Computed values

## GaAl3Sb4 (P3m1), Cd substituting for Ga, 1 in 4
PET-OMAD-S (machine-learned potential) results
ΔE_sub: 0.63 eV

## HfZr3Nb (P-1)
r²SCAN+SOC results
remark: doubtful: it includes the strain energy of another functional's geometry
formation energy from the elements: 0.07 eV per atom

## Ca3NiCu (P21/m)
r2SCAN meta-GGA results
formation energy from the elements: -0.02 eV per atom

## Ba2Sr2Sb2O (I4/mmm), bismuth replacing antimony (BiSb), substitution level 1/10
HSE06 hybrid DFT results
ΔE_sub: 0.33 eV

## Mg2Ir3Sb, (10-10)-oriented film, film thickness ~8 Å, plane indexed on the ordered lattice, Cd replacing the outermost Mg atoms
HSE06 hybrid DFT results
calculated E_gap: 0.00 eV

## ZnAs2(100) slab (P43212), 8.0 Å slab
MS0 results
calculated E_gap: 0.36 eV
lab value: bulk ZnAs2 (P21/c): band gap = 0.9 eV (298 K)

## Co2NiCu(100) slab (I-4m2), 7.0 Å slab
GGA-PBEsol results
vacuum work function: 4.85 eV

## IrAgBi2O8 (P2/m), neutral O vacancy (site 2 of 3), 24-atom cell
HSE06 hybrid DFT results
density of states within about 0.4 eV of the Fermi energy: 0.354 states/eV per atom

## RuCoAl2 (Pmm2)
r2SCAN meta-GGA results
density of states within about 0.4 eV of the Fermi energy: 0.538 states/eV per atom

## Ba2PbB6O12 (R-3), neutral interstitial lead (Pb(i)), periodic cell with 42 atoms
GGA-PBEsol results
calculated HOMO-LUMO energy gap ΔE_HL: 0.895 eV

## BaMnWO6 (P312)
SevenNet-l3i5 (machine-learned potential) results
remark: without LO-TO splitting
ω_max(Γ): 739 cm⁻¹

## Y2SiS (I41/amd), chlorine replacing sulfur (ClS), 25% Cl doping
r2SCAN meta-GGA results
cell length a: 5.706 Å
c: 11.50 Å
average distance from the impurity site to the 6 nearest atoms: 2.940 Å
change in average atomic volume: 0.469 %

## TaW2S6 (Cm)
r²SCAN+D3(BJ) results
formation energy from the elements: -1.09 eV per atom

## Mg14YMn (P-6m2)
GGA-PBEsol results
density of states within about 0.4 eV of the Fermi energy: 0.579 states/eV per atom
spin polarization near the Fermi level: -15.27 %
maximum local spin moment: 3.999 μB

## GeSiO4 (Cmmm), (010) surface, 9.2 Å film
HSEsol results
calculated E_gap: 4.06 eV

## NbNi2Si2 (I4/mmm)
r2SCAN meta-GGA results
volume: 12.8 Å³ per atom

## NbMoSi (Pnma)
r2SCAN meta-GGA results
density of states within about 0.4 eV of the Fermi energy: 0.645 states/eV per atom

## Ag2HfCl6, neutral silver monovacancy (VAg) in a sheet, periodic cell with 36 atoms
HSE06 hybrid DFT results
ionisation energy: 7.90 eV

## CsO4Br (I41/amd), neutral bromine monovacancy (VBr), 24 atoms per supercell, pure elements as reference
PBEsol+D3(BJ) results
remark: doubtful: the cell isn't fully relaxed
defect formation energy: 0.13 eV

## Fr5HF4 (I4/m)
PET-MAD-S 1.6 (machine-learned potential) results
volume: 30.2 Å³ per atom

## Y2CoMnO6(010) slab (P21/c), 8.3 Å slab
HSE12s results
maximum local spin moment: 3.419 μB

## Ca3Ag3AsP2 (P-6)
MACE-MPA-0+D3(BJ) (machine-learned potential) results
transverse elastic wave velocity in the polycrystal: 2.822 km/s
Θ_D (elastic): 345.4 K

## Nb4CrN5 (I4/m), (001) surface, 4.3 Å film
HSE12s results
calculated E_gap: 0.00 eV

## RhNi3Pt (Cm)
r2SCAN meta-GGA results
magnetic moment per atom: 0.75 μ_B/atom